Cu2HfSe3 [P21/m], sheet, 1 layer; r2SCAN+D3(BJ)-ATM; average electron effective mass: 0.31 m₀
hafnium copper silicide HfCuSi2 [P4/nmm], (100) surface, film 5.5 angstroms in thickness; r2SCAN+SOC; workfunction: 4.43 eV
Ca2RhAl3 [R-3m], neutral Rh-on-Al antisite, 24-atom cell, from the pure elements; PET-OMat-S (machine-learned potential); formation enthalpy: -0.61 eV
zirconium nickel silicide ZrNi2Si2 [I4/mmm], Ir incorporated on the Ni sublattice, 1 in every 10 substituted; r²SCAN; energy of substitution: -0.21 eV
ordered Hg0.5Zn0.5S0.75Te0.25 (11-20) [P3m1], film 4.0 angstroms in thickness; HISS; ionisation energy: 6.54 eV
CrIrNi intermetallic [P21/m], (010) surface, film 10.4 angstroms in thickness; LDA; theoretical bandgap: 0.00 eV
lanthanum iron tin oxide La2FeSnO6 [R-3]; r²SCAN (remark: not the ground state); ΔEf: -2.70 eV/atom
Ir2CoZn intermetallic [I-4m2], (100) surface, film 9.2 angstroms in thickness; r²SCAN; theoretical bandgap: 0.00 eV
BaTa2Se5S [Cm]; HSE; ΔEf: -1.06 eV/atom
MoNi5 intermetallic [F-43m], W incorporated on the Mo sublattice, 1 in every 4 substituted; HSE; energy of substitution: -0.17 eV
scandium palladium phosphide ScPdP [P31m], Ag incorporated on the Pd sublattice, 1 in every 9 substituted; HISS (remark: doubtful: the average over energy may be far from the value at the Fermi level itself, and can even change the other way); density of states within about 0.4 eV of the Fermi energy: 0.137 states/eV per atom
Ag3PS4 [Pmn21], Cr substituting for P, 1 in 4; HSE (remark: doubtful: it includes the strain energy of another functional's geometry); energy of substitution: 0.87 eV
magnesium titanium nitride MgTi4N5 [Immm]; BEEF-vdW (remark: doubtful: it includes the strain energy of another functional's geometry); ΔEf: -1.52 eV/atom
PtTeSe4 [C2/m], sheet, 1 layer; HSE06+D3(BJ); theoretical lowest direct band-gap energy E_dir: 1.203 eV
LaYbSeS2 [Cmc21]; GGA-PBEsol; mean atomic volume: 23.8 A^3/atom
ruthenium iron phosphide RuFeP4 [P2/m], (110) surface, film 12.2 angstroms in thickness; HISS; EA: 4.85 eV
ordered Mo0.5W0.5ReS2Te2 [Cm]; HSE06+D3(BJ); mean atomic volume: 19.8 A^3/atom
Pt7Cu5 intermetallic [Pmm2], neutral Cu vacancy (next to 6 Cu and 6 Pt), 36-atom supercell; LDA; density of states within about 0.4 eV of the Fermi energy: 0.800 states/eV per atom
Sc12TiAl3 intermetallic [P4/mmm], neutral Al self-interstitial, 32-atom supercell, referenced to the pure elements; r²SCAN; formation enthalpy: 1.14 eV
rock-salt zirconium carbide, Ge incorporated on the C sublattice, 1 in every 16 substituted; GGA-PBEsol; density of states within about 0.4 eV of the Fermi energy: 0.172 states/eV per atom
cesium mercury indium chloride CsHgInCl6 [P312], (11-20) surface, film 6.8 angstroms in thickness; GGA-PBEsol; theoretical bandgap: 3.34 eV
CaRh3Sn2 intermetallic [P6mm], neutral Rh vacancy, 36-atom supercell; HSE; density of states within about 0.4 eV of the Fermi energy: 0.355 states/eV per atom
GaAl3As2Sb2 [Pm]; GGA-PBEsol; transverse sound velocity vt of the polycrystalline aggregate: 2.798 km/s; θD from the mean sound velocity: 313.5 K
iron disilicide [Cmce]; GGA-PBEsol; ΔEf: -0.56 eV/atom; vs experiment: formation enthalpy = -18.6 kcal/mol (298 K)